{"formula": "Sn3SiO8", "sg": "#5", "xc": "DFT (r2SCAN)", "hole mass (harmonic mean over directions) [m_e]": 2.248}
{"formula": "Th2N2S", "sg": "#139", "xc": "DFT-PBEsol", "remark": "doubtful", "hole mass (harmonic mean over directions) [m_e]": 0.858}